Simulation summary

Calculations on the (02-3) surface of Fe2Co13 (P-1) with DFT-r2SCAN yield a work function of 5.1 eV.
Calculations on the (10-11) surface of Pt3In4 (R-3m) with DFT-r2SCAN yield a work function of 4.1 eV.